DFT-PBEsol run on Pb2HfSnO6 (I4mm), at 6 GPa finished: atomic volume = 13.4 Å³/atom
DFT-PBE run on YAlO3 (R-3c) (remark: doubtful) finished: relative energy vs. the Pm3̄m polymorph = -104.0 meV per atom